Calculated properties

ordered LiTa0.5Nb0.5O2 (No. 164) (superlattice with a 2 + 2 repeat) was studied in MACE-MPA-0 (machine-learned potential), where its bulk elastic modulus equals 178 GPa.

Zr2Mn2Co2SnPb (No. 31) (superlattice with a 2 + 2 repeat) was studied in PET-OMat-S (machine-learned potential), where its bulk elastic modulus equals 142 GPa.

LiIr2Si (No. 225) was studied in PBEsol, where its bulk elastic modulus equals 253 GPa.

Within PET-OMat-S (machine-learned potential), CuSiAsTe (No. 160) is found to have a bulk elastic modulus of 59 GPa.

BaSrMg2P2H2 (P3m1) (1 + 1 superlattice) was studied in PBEsol, where its bulk elastic modulus equals 45 GPa.

LaAuCuGaSn (No. 129) (superlattice with a 1 + 1 repeat) was studied in PET-OMat-S (machine-learned potential), where its bulk elastic modulus equals 78 GPa.

Within PET-MAD-S 1.6 (machine-learned potential), W2RhAg (No. 123) is found to have a bulk elastic modulus of 229 GPa.

HfScRu (No. 51) (superlattice with a 2 + 2 repeat) was studied in PET-OMAD-S (machine-learned potential), where its bulk elastic modulus equals 107 GPa.

Within WC, RuWO4 (No. 65) (superlattice with a 1 + 1 repeat) is found to have a bulk elastic modulus of 283 GPa.

Ba2Mg4CoPt (No. 12) (superlattice with a 2 + 2 repeat) was studied in MACE-MPA-0 (machine-learned potential), where its bulk elastic modulus equals 35 GPa.

Sr2Ag2Pd2ZnGe3 (No. 3) (superlattice with a 2 + 2 repeat) was studied in PET-OMAD-S (machine-learned potential), where its bulk elastic modulus equals 76 GPa.

Within PBEsol, Rb2CaMgSb2 (No. 115) is found to have a bulk elastic modulus of 21 GPa.